[scalar-relativistic r2SCAN] pair of neutral Re and Os atoms in vacuum, lowest electronic state found, the interaction energy over the bare nuclei's repulsion (remark: not checked against measurements; lacks spin-orbit coupling, which matters here): screening function (1.8 Å apart) = -3.38e-05, screening function (2 Å apart) = -8.9e-05